Simulation summary

1. LiAlTeSe (Cc): r2SCAN+rVV10 effective electron mass in the b direction 0.36 m₀, effective mass of electrons along the crystallographic a axis 0.36 m₀, m<sub>e</sub>* (⊥ ab) 0.49 m₀
2. SrPbSiO4 (P212121): DFT (r2SCAN) effective mass of electrons along the crystallographic a axis 0.61 m₀, electron m* (∥ c) 1.6 m₀, effective electron mass in the b direction 6.8 m₀
3. YBi<sub>2</sub>PuO<sub>8</sub> (C2/m): DFT (r2SCAN) m<sub>e</sub>* at 17° from the (100) plane normal 29 m₀, effective electron mass in the b direction 32 m₀
4. Cs<sub>2</sub>Cd<sub>3</sub>Br<sub>8</sub> (C2/m): r2SCAN+rVV10 effective electron mass in the b direction 0.36 m₀, effective mass of electrons at an angle of 5° to the crystallographic c axis 0.42 m₀, m<sub>e</sub>* at 5° from the (100) plane normal 0.47 m₀